Calculated properties

According to DFT-PBEsol, FeCoPtNi in Pmmm, orthorhombic (+1.5% uniaxial strain along [010]) has an average DOS within approximately ±0.2 eV of the Fermi level of 0.729 states/eV per atom, an average band velocity magnitude at EF of 3.694 10⁵ m/s, a near-EF spin polarization of -42.67 %, a largest on-site spin moment of 2.841 μB, a strain energy Es of 1.404 meV/atom and a uniaxial tensile stress (negative in compression) of 2.715 GPa.
According to DFT-r2SCAN, lonsdaleite (C) in P63/mmc, hexagonal has a frequency of the lowest Γ-point optical mode (negative values denote imaginary frequencies) of 540.2 1/cm.
At the DFT-PBEsol level, BaY2MnO5 in Immm, orthorhombic (-0.8% uniaxial strain along [100]) shows a magnetization M of 0.46 μB/atom.
At the SevenNet-l3i5 (machine-learned potential) level, α-NiS in P63/mmc (+2% uniaxial strain along [1-100], other dimensions held) shows a frequency of the lowest Γ-point optical mode (negative values denote imaginary frequencies) of 81.50 1/cm.